Simulation summary

Compound  Space group  Functional  Result
FeCuI4  I-4, tetragonal  r2SCAN+U+rVV10  electrons per atom (filled shells, Cu 3d) 9.8; band centre from the valence band top (filled shells, Cu 3d) -1.18 eV; electrons per atom (filled shells, Fe 3d) 6.1; band centre from the valence band top (filled shells, Fe 3d) -5.72 eV; electrons per atom (filled shells, I 5p) 5.4; band centre from the valence band top (filled shells, I 5p) -2.29 eV
BiSr2BaNa3As2  Amm2, orthorhombic  r2SCAN+rVV10  electrons per atom (filled shells, As 4s) 1.8; band centre from the valence band top (filled shells, As 4s) -9.28 eV; electrons per atom (filled shells, As 4p) 4.9; band centre from the valence band top (filled shells, As 4p) -1.22 eV
YGeSb  Cmcm  r2SCAN  electrons per atom (filled shells, Sb 5s) 1.6; band centre from the Fermi level (filled shells, Sb 5s) -9.63 eV; electrons per atom (filled shells, Sb 5p) 3.4; band centre from the Fermi level (filled shells, Sb 5p) -3.45 eV
In2HfMg  P4/mmm, tetragonal  r2SCAN  electrons per atom (filled shells, Hf 5d) 3.5; band centre from the Fermi level (filled shells, Hf 5d) -2.12 eV; electrons per atom (filled shells, In 5s) 1.1; band centre from the Fermi level (filled shells, In 5s) -6.42 eV; electrons per atom (filled shells, In 5p) 2.5; band centre from the Fermi level (filled shells, In 5p) -3.46 eV
Sr4AlSb4  P42/nmc  r2SCAN+rVV10  electrons per atom (filled shells, Al 3p) 2.2; electrons per atom (filled shells, Sb 5s) 1.7; band centre from the Fermi level (filled shells, Sb 5s) -8.38 eV; electrons per atom (filled shells, Sb 5p) 4.5; band centre from the Fermi level (filled shells, Sb 5p) -1.24 eV
Ca4SiBr4  C2/m  r2SCAN+rVV10  electrons per atom (filled shells, Si 3p) 4.6; band centre from the valence band top (filled shells, Si 3p) -1.07 eV; electrons per atom (filled shells, Br 4p) 5.7; band centre from the valence band top (filled shells, Br 4p) -5.48 eV
Sn4Rh2Y  Pnma, orthorhombic  r2SCAN  electrons per atom (filled shells, Sn 5p) 2.6; band centre from the Fermi level (filled shells, Sn 5p) -3.63 eV
CsAg2AuBr8  P-1  r2SCAN+rVV10  electrons per atom (filled shells, Cs 5p) 6.0; band centre from the valence band top (filled shells, Cs 5p) -7.40 eV; electrons per atom (filled shells, Ag 4d) 9.9; band centre from the valence band top (filled shells, Ag 4d) -2.41 eV; electrons per atom (filled shells, Au 5d) 9.2; band centre from the valence band top (filled shells, Au 5d) -4.49 eV